- PbSiC₂ [P3m1]: GGA-PBEsol highest Γ-point phonon frequency of the simulation cell 796.4 1/cm